DFT results

HISS gives a Mg-on-In substitution in bixbyite In2O3 [Ia-3, no. 206] (6-fold O-coordinated In site, mean distance 2.19 Å, total magnetic moment 1 μB for q = 0 and 0 μB for q = -1, metastable configuration for q = -1) (remark: the same atoms are lower as another defect; such values missed their lab check) a photoluminescence linewidth at 0 K for recombination of a conduction-band electron with the defect in charge state 0 of 0.56 eV.

DFT (r2SCAN) predicts that the S-H pair (S_O–H_i) in monoclinic HfO2 (3-coordinate O site, mean O–Hf bond length 2.08 Å, spin-only moments 1 μB (charge 0) and 0 μB (charge -1)) (remark: one charge is never the lowest (negative U); such values missed their lab check) has a photoluminescence linewidth at 0 K for recombination of a conduction-band electron with the defect in charge state 0 of 0.58 eV.

DD-r2SCAN predicts that a Ti-on-Cd substitution in CdTe (M_tot = 1 μ_B at q = +1, M_tot = 2 μ_B at q = 0) (remark: such values missed their lab check) has a photoluminescence linewidth at 0 K for recombination of a conduction-band electron with the defect in charge state +1 of 0.15 eV and a FWHM at 0 K of the luminescence from hole capture by a centre of charge 0 of 0.15 eV.

DFT (r2SCAN) gives a W-on-Ga substitution in GaAs (M_tot = 2 μ_B at q = +1, M_tot = 1 μ_B at q = 0) (remark: the spin is unsure; such values missed their lab check) a photoluminescence linewidth at 0 K for recombination of a conduction-band electron with the defect in charge state +1 of 0.09 eV and a FWHM at 0 K of the luminescence from hole capture by a centre of charge 0 of 0.09 eV.

DD-r2SCAN predicts that the Ga-Zn pair (Ga_Si–Zn_Si) in Si (M_tot = 1 μ_B at q = 0, M_tot = 0 μ_B at q = -1) (remark: depends on the cell's size; such values missed their lab check) has a photoluminescence linewidth at 0 K for recombination of a conduction-band electron with the defect in charge state 0 of 0.11 eV and a FWHM at 0 K of the luminescence from hole capture by a centre of charge -1 of 0.05 eV.

HISS gives the vacancy-H pair (V_Ga–H_i) in beta-Ga2O3 [C2/m, no. 12] (4-fold O-coordinated Ga site, mean distance 1.84 Å, total magnetic moment 1 μB for q = -1 and 0 μB for q = -2, metastable configuration for q = -1) (remark: such values missed their lab check) a photoluminescence linewidth at 0 K for recombination of a conduction-band electron with the defect in charge state -1 of 0.62 eV.

HISS predicts that a N-on-O substitution in anatase TiO2 (total magnetization (μB): 2 for q = +3, 1 for q = +2, metastable minimum for q = +2) (remark: one charge is never the lowest (negative U); the host also self-traps holes; such values missed their lab check) has a FWHM at 0 K of the luminescence from hole capture by a centre of charge +2 of 0.65 eV.

HISS gives C on Si's site next to a vacancy of N in beta-Si3N4 [P63/m] (on the N site with 3 Si neighbours at a mean 1.74 Å, net spin 1 μB at charge -2 and 0 μB at charge -3, in a metastable form at charge -2) (remark: it has rearranged away from the named sites; the same atoms are lower as another defect; such values missed their lab check) a photoluminescence linewidth at 0 K for recombination of a conduction-band electron with the defect in charge state -2 of 0.55 eV and a FWHM at 0 K of the luminescence from hole capture by a centre of charge -3 of 0.75 eV.

hybrid DFT (HSE06) predicts that the vacancy-H pair (V_O–H_i) in ordered Hf0.5Zr0.5O2 [Pc, no. 7] (at an O site coordinated by 2 Hf and 1 Zr (mean distance 2.11 Å), magnetic moment 1 μB in charge state +2 and 0 μB in charge state +1, metastable configuration in charge state +1) (remark: one charge is never the lowest (negative U); the pair isn't bound at some charges; such values missed their lab check) has a photoluminescence linewidth at 0 K for recombination of a conduction-band electron with the defect in charge state +2 of 0.44 eV.

hybrid DFT (HSE06) gives the Cl-H pair (Cl_C–H_i) in 4H-SiC (k-type C site, M = 1 μB (q = +1), M = 0 μB (q = 0), metastable structure at q = 0) (remark: depends on the cell's size; such values missed their lab check) a FWHM at 0 K of the luminescence from hole capture by a centre of charge 0 of 0.46 eV.

HISS predicts that a Zn-on-Y substitution in cubic Y2O3 [Ia-3, no. 206] (6-coordinate Y site, mean Y–O bond length 2.28 Å, spin-only moments 0 μB (charge -1) and 1 μB (charge -2)) (remark: it has rearranged away from the named sites; one charge is never the lowest (negative U); one vibration describes it poorly; the host also self-traps holes; such values missed their lab check) has a FWHM at 0 K of the luminescence from hole capture by a centre of charge -2 of 0.55 eV.

DD-r2SCAN gives an As-on-In substitution in InP (M_tot = 0 μ_B at q = +2, M_tot = 1 μ_B at q = +1) (remark: such values missed their lab check) a photoluminescence linewidth at 0 K for recombination of a conduction-band electron with the defect in charge state +2 of 0.20 eV and a FWHM at 0 K of the luminescence from hole capture by a centre of charge +1 of 0.19 eV.